Calculated properties

LAK + Landauer transport run on Mo/TiN/Mo trilayer of bcc Mo(110) and N-terminated rock-salt TiN(111), 3 atomic planes thick, listed from the bottom up, matched at 10:9:10 surface cells, strained by up to 0.9%, close-packed rows parallel (remark: the same calculation in r2SCAN missed its lab check on sharp joins of pure metals; an idealized interface) finished: specific resistance = 2.44 fΩ m², mean electron reflection probability = 72.9 %, Landauer conductance per area = 0.2991 ×10¹⁵ S/m²
DFT (r2SCAN) run on amorphous In-Ga-Zn-O (In:Ga:Zn = 2:1:1), O atom (bonded to 1 In, 1 Ga and 1 Zn; to 2 In and 1 Zn without the defect; 2.48 Å from the defect) at an O vacancy holding one H (charge -1; as H on metal; the missing O was bonded to 1 In and 2 Ga; nearest metals Ga at 1.8 Å, In at 2.1 Å, Ga at 2.7 Å, In at 3.2 Å and Zn at 3.3 Å) (remark: such values missed their lab check; a learned potential made the glass; it may ionize in a larger cell; metals trap two of the electrons, and in HSE06 such forms are almost never as stable as charge +1; includes a lasting rearrangement of the glass) finished: quadrupole coupling C_Q of ¹⁷O = -3.40 MHz, field-gradient asymmetry η = 0.61
LAK run on Al on Ru's site in a stack of amorphous SiO2 between Ru(0001) electrodes with 1.1 more O per nm², in the electrode's outer plane at interface 1, at a site bonded to 1 O + 9 Ru, 10.5×10¹³ per cm² (remark: one site in one model) finished: Bader charge of the Al atom = 1.85 e
PBEsol ΔSCF on r2SCAN geometries run on GaN, Al atom occupying a Ga lattice site neighboring an interstitial F atom, charge +1, atom: Al with 1 F at 1.79 Å and 3 N at 1.85 to 1.87 Å, part of the defect (remark: such values missed their lab check, which had only other elements) finished: core-level Al 2p binding-energy shift (relative to Al on Ga's site at charge 0) = 0.98 eV